Calculated properties

compound	case	functional	remark	result
Te_Cu substitutional defect at the Σ5(210)[001] STGB in fcc Cu	boundary area 0.14 nm² per tellurium atom, laterally clamped tension normal to the boundary at 0 K, bicrystal with 30 sites, least width 3.6 Å, boundary spacing 12 Å, clean bicrystal length as gauge length, tension counted positive	r²SCAN	not fully relaxed; a rearranged structure's, as it has already given way in part	normal stress under 25.5% tensile strain 3.8 GPa; normal stress under 27% tensile strain 5.0 GPa
the Σ13 (431)[-111] symmetric tilt grain boundary in bcc Mo	pulled along its normal at 0 K with the lateral lattice held, 40-site bicrystal 2.7 Å across at its narrowest with boundaries 13 Å apart, 450 eV cutoff, strain counted from the clean bicrystal's length, tension positive	GGA-PBEsol	-	normal stress under 0% tensile strain 0.2 GPa; normal stress under 3% tensile strain 10.1 GPa; normal stress under 6% tensile strain 18.1 GPa; normal stress under 9% tensile strain 24.4 GPa; normal stress under 12% tensile strain 29.1 GPa; normal stress under 13.5% tensile strain 30.7 GPa
substitutional Bi at the Σ5(210)[001] symmetric tilt grain boundary in fcc Al	1 Bi atom per 0.18 nm² of GB, loaded normal to the GB at 0 K, lateral dimensions fixed, 32-site bicrystal, minimum width 4.0 Å, GB spacing 15 Å, strain relative to the clean bicrystal length, tension positive	r²SCAN	-	normal stress under 21% tensile strain 4.0 GPa